Simulation summary

saddle point for the gas-phase Ta(CH<sub>3</sub>)<sub>3</sub>Cl<sub>2</sub> + GeH<sub>4</sub> → TaH(CH<sub>3</sub>)<sub>3</sub>Cl + GeH<sub>3</sub>Cl ligand-exchange reaction, reaction path with 2S+1 = 1 by ωB97X-D3(BJ) -> Ta-Cl distance (breaking bond) 2.59 Å, Ta-Cl Mayer bond order (breaking bond) 0.55, Ge-H distance (breaking bond) 1.75 Å, Ge-H Mayer bond order (breaking bond) 0.41, Ta-H distance (forming bond) 1.84 Å, Ta-H Mayer bond order (forming bond) 0.48
gas-phase ligand exchange between TaH<sub>3</sub>Cl<sub>2</sub> and BH<sub>3</sub> to form TaH<sub>4</sub>Cl and BH<sub>2</sub>Cl by ωB97X-D3(BJ) -> Ta-Cl distance (reacting bond in the first reactant) 2.26 Å, Ta-Cl Mayer bond order (reacting bond in the first reactant) 1.21, Hirshfeld charge on the Ta in the first reactant 0.52 e, B-H distance (reacting bond in the second reactant) 1.20 Å, B-H Mayer bond order (reacting bond in the second reactant) 0.98, Hirshfeld charge on the B in the second reactant 0.18 e